formula  space group  method  calculated lowest direct band-gap energy E_dir [eV]
ordered Hg0.5Mg0.5S  R3m  HSE06@PBE  1.709